First-principles data

La₃CBi in Pm3̄m, #221 by DFT-r2SCAN -> DOS near E_F (about ±0.4 eV) 0.702 states/eV per atom, G_H 39.52 GPa, VRH-averaged elastic modulus E 98.41 GPa, C11 130.8 GPa, C12 31.13 GPa, C44 33.83 GPa
Sc₃TiN₄ in Cmmm, #65, neutral titanium-on-scandium antisite defect (site 1 of 2), supercell size: 32 atoms by DFT-HSE06 -> DOS near E_F (about ±0.4 eV) 0.174 states/eV per atom
Fe₅Co in P4/mmm, #123, neutral cobalt-site vacancy, supercell size: 24 atoms by DFT-r2SCAN -> DOS near E_F (about ±0.4 eV) 0.577 states/eV per atom, spin polarisation in the vicinity of the Fermi level -41.77 %, net spin magnetisation per cell 57.71 Bohr magnetons, largest local magnetic moment (spin contribution) 2.887 Bohr magnetons
NbMoSi₂C₄ in P3m1, #156 by r²SCAN+SOC -> DOS near E_F (about ±0.4 eV) 0.442 states/eV per atom